* MnPt₂Zn₆ (C2/m, No. 12): r²SCAN EFG V_zz (Mn) 4.82 ×10²¹ V/m², η of the EFG at Mn 0.06, absolute value of eQV_zz/h at the manganese nucleus 38.4 MHz, position of the highest-frequency peak in the manganese NQR spectrum 11.5 MHz